DFT results

TaWMoRh in P4mm, no. 99; vdW-DF3-opt2; heat of formation -0.10 eV per atom
LiRhS₂ in P3̄m1, no. 164; PBEsol; heat of formation -0.89 eV per atom